DFT results

Compound, System, Method, Remark, Result
pristine TiN(100), "reaction MoF6 → MoF6* (between the inhibitors) at a full inhibitor layer of butanethiol (bound by BuSH → C4H9S* + ½ H2; 5.6 per nm²), less one molecule per cell,, supercell area 1.78 nm², p_gas = 10 Pa", transition-state theory on rev-vdW-DF2//r2SCAN+rVV10, "not checked against measurements; from a constrained structure, not a true saddle; the adsorbed precursor is ionized, so this holds only at about one per cell; the inhibitors move aside, over an unknown barrier; the reference layer relaxed to a lower form; the top may be a constrained point on the way into the layer; with estimated vibrations", "log10 of the net rate per site in s⁻¹, ignoring competing reactions (250 °C) 4.2; log10 of the net rate per site in s⁻¹, ignoring competing reactions (400 °C) 4.0; log10 of the net rate per site in s⁻¹, ignoring competing reactions (550 °C) 1.3"
a-SiO₂ (4.1 OH/nm²), "reaction [C2H3O2]* + Ru(tmm)(CO)3 → [C2H3O2]Ru(tmm)(CO)2* + CO (Ru(tmm)(CO)3 = tricarbonyl(trimethylenemethane)ruthenium) at a full inhibitor layer of acetic acid (bound by AcOH + OH* → C2H3O2* + H2O; 3.4 per nm²), less one molecule per cell,, supercell area 1.45 nm², p_gas = 10 Pa", transition-state theory on ωB97M-V//r2SCAN+rVV10, not checked against measurements; an unconfirmed saddle; one patch of a glass that a learned potential made; the slab has a lower form; with estimated vibrations, "log10 of the net rate per site in s⁻¹, ignoring competing reactions (150 °C) -15.2; log10 of the net rate per site in s⁻¹, ignoring competing reactions (250 °C) -12.5; log10 of the net rate per site in s⁻¹, ignoring competing reactions (350 °C) -10.7"
"Ru (0001), bare", "reaction [C2H5O]* + Ru(PhEt)(Et-chd) → [C2H5O]Ru(PhEt)* + Et-chd (Ru(PhEt)(Et-chd) = (1-ethyl-1,4-cyclohexadiene)(ethylbenzene)ruthenium) at a full inhibitor layer of ethanol (bound by EtOH → C2H5O* + ½ H2; 5.7 per nm²), less one molecule per cell,, supercell area 1.57 nm², p_gas = 10 Pa", transition-state theory on rev-vdW-DF2//r2SCAN+rVV10, "not checked against measurements; a spectator ligand has slipped on or left its metal; from a constrained structure, not a true saddle; the true top may be higher; with estimated vibrations", "log10 of the net rate per site in s⁻¹, ignoring competing reactions (150 °C) -33.7; log10 of the net rate per site in s⁻¹, ignoring competing reactions (250 °C) -27.6; log10 of the net rate per site in s⁻¹, ignoring competing reactions (350 °C) -23.4"
a-HfO₂ (6.7 OH/nm²), "reaction C3H9OSi* + H* → C3H10OSi at a full inhibitor layer of methoxytrimethylsilane (bound by SiMe3(OMe) + H* → SiC3H9* + CH4O; 2.5 per nm²), cell footprint 1.19 nm²", transition-state theory on HSE06-D3(BJ)//r2SCAN+rVV10, r2SCAN+rVV10 missed its lab check on layers' densities and losses; one patch of a glass that a learned potential made, "log10 of the net rate per site in s⁻¹, ignoring competing reactions (150 °C) -8.2; log10 of the net rate per site in s⁻¹, ignoring competing reactions (250 °C) -3.1; log10 of the net rate per site in s⁻¹, ignoring competing reactions (350 °C) 0.2; log10 of the net rate per site in s⁻¹, ignoring competing reactions (450 °C) 2.7"
Cu₂O(100) with 5.6 bridging OH per 100 Å² (model for the native oxide on copper), "reaction Ru(acac)2(CO)2 → Ru(acac)2(CO)* + CO (Ru(acac)2(CO)2 = bis(acetylacetonato)dicarbonylruthenium), supercell area 1.43 nm², p_gas = 10 Pa", transition-state theory on rev-vdW-DF2//r2SCAN+rVV10, this method missed its lab check on sticking probabilities; with estimated vibrations, "log10 of the net rate per site in s⁻¹, ignoring competing reactions (150 °C) -13.7; log10 of the net rate per site in s⁻¹, ignoring competing reactions (250 °C) -11.8; log10 of the net rate per site in s⁻¹, ignoring competing reactions (350 °C) -10.5; log10 of the net rate per site in s⁻¹, ignoring competing reactions (450 °C) -9.5"
"Cu (111), bare", "reaction C5H9O2* + H2 → tBuCOOH + H* at a full inhibitor layer of pivalic acid (bound by tBuCOOH → C5H9O2* + ½ H2; 3.4 per nm²), supercell area 1.48 nm², p_gas = 10 Pa", transition-state theory on r2SCAN+rVV10, this method missed its lab check on layers' densities and losses, "log10 of the net rate per site in s⁻¹, ignoring competing reactions (150 °C) -3.1; log10 of the net rate per site in s⁻¹, ignoring competing reactions (250 °C) -2.1; log10 of the net rate per site in s⁻¹, ignoring competing reactions (350 °C) -1.3; log10 of the net rate per site in s⁻¹, ignoring competing reactions (450 °C) -0.8"
"Mo (110), bare", "reaction Mo(cht)(CO)3 → Mo(cht)(CO)3* (between the inhibitors; Mo(cht)(CO)3 = tricarbonyl(cycloheptatriene)molybdenum) at a full inhibitor layer of bis(dimethylamino)dimethylsilane (bound by SiMe2(NMe2)2 → SiC6H17N2* + ½ H2; 2.0 per nm²), supercell area 1.54 nm², p_gas = 10 Pa", transition-state theory on rev-vdW-DF2//r2SCAN+rVV10, "not checked against measurements; from a constrained structure, not a true saddle; the inhibitors move aside, over an unknown barrier; the top may be a constrained point on the way into the layer; with estimated vibrations", "log10 of the net rate per site in s⁻¹, ignoring competing reactions (150 °C) -9.7; log10 of the net rate per site in s⁻¹, ignoring competing reactions (250 °C) -8.6; log10 of the net rate per site in s⁻¹, ignoring competing reactions (350 °C) -7.7"
"W (110), bare", "reaction Mo(C6H6)2 → Mo(C6H6)* + C6H6* at a full inhibitor layer of acetic acid (bound by AcOH → C2H3O2* + ½ H2; 7.4 per nm²), supercell area 1.48 nm², p_gas = 10 Pa", transition-state theory on optB88-vdW//r2SCAN+rVV10, "not checked against measurements; a structure isn't fully relaxed; a surface atom is drawn up, over an unknown barrier; from a constrained structure, not a true saddle; includes a rearrangement of the surface; its electronic state is in doubt; the final products' energy is unknown; the inhibitors move aside, over an unknown barrier; with estimated vibrations", "log10 of the net rate per site in s⁻¹, ignoring competing reactions (150 °C) -102.4; log10 of the net rate per site in s⁻¹, ignoring competing reactions (250 °C) -83.1; log10 of the net rate per site in s⁻¹, ignoring competing reactions (350 °C) -70.0"
amorphous Al2O3 with 7.2 OH per nm², "reaction O-H* + MoO2Cl2 → O-MoO2Cl* + HCl at a full inhibitor layer of HCOOH (bound by HCOOH + OH* → CHO2* + H2O; 4.5 per nm²), 1.11 nm² cell, gas at 10 Pa", transition-state theory on optB88-vdW//r2SCAN+rVV10, not checked against measurements; an unconfirmed saddle; one patch of a glass that a learned potential made; the slab has a lower form; with estimated vibrations, "log10 of the net rate per site in s⁻¹, ignoring competing reactions (250 °C) -7.9; log10 of the net rate per site in s⁻¹, ignoring competing reactions (400 °C) -6.3; log10 of the net rate per site in s⁻¹, ignoring competing reactions (550 °C) -5.3"
a-TiO₂ (4.1 OH/nm²), "reaction Ru(tmm)(CO)3 → Ru(tmm)(CO)2* + CO (Ru(tmm)(CO)3 = tricarbonyl(trimethylenemethane)ruthenium) at a full inhibitor layer of bis(dimethylamino)dimethylsilane (bound by SiMe2(NMe2)2 + H* → SiC4H12N* + C2H7N; 2.0 per nm²), less one molecule per cell,, supercell area 1.46 nm², p_gas = 10 Pa", transition-state theory on rev-vdW-DF2//r2SCAN+rVV10, not checked against measurements; one patch of a glass that a learned potential made; with estimated vibrations, "log10 of the net rate per site in s⁻¹, ignoring competing reactions (150 °C) -14.2; log10 of the net rate per site in s⁻¹, ignoring competing reactions (250 °C) -11.7; log10 of the net rate per site in s⁻¹, ignoring competing reactions (350 °C) -9.9"
"Co (0001), bare", "reaction MoCl5 → MoCl4* + Cl*, supercell area 0.84 nm², p_gas = 10 Pa", transition-state theory on rev-vdW-DF2//r2SCAN+rVV10, this method missed its lab check on sticking probabilities; an upper limit; its electronic state is in doubt; no saddle was found; the adsorbed molecule has a nearly broken bond, "log10 of the net rate per site in s⁻¹, ignoring competing reactions (150 °C) 4.2; log10 of the net rate per site in s⁻¹, ignoring competing reactions (250 °C) 4.1; log10 of the net rate per site in s⁻¹, ignoring competing reactions (350 °C) 4.1; log10 of the net rate per site in s⁻¹, ignoring competing reactions (450 °C) 4.1"
amorphous MoO3 with 4.1 OH per nm² (a model of molybdenum's native oxide), "reaction O-[C6H11]* + MoCl5 → O-MoCl4* + [C6H11]Cl at a full inhibitor layer of 3-hexyne (bound by hexyne + H* → C6H11*; 2.7 per nm²), 1.46 nm² cell, gas at 10 Pa", transition-state theory on r2SCAN+rVV10, "not checked against measurements; a structure isn't fully relaxed; from a constrained structure, not a true saddle; one patch of a glass that a learned potential made; with estimated vibrations", "log10 of the net rate per site in s⁻¹, ignoring competing reactions (250 °C) -20.0; log10 of the net rate per site in s⁻¹, ignoring competing reactions (400 °C) -15.8; log10 of the net rate per site in s⁻¹, ignoring competing reactions (550 °C) -13.2"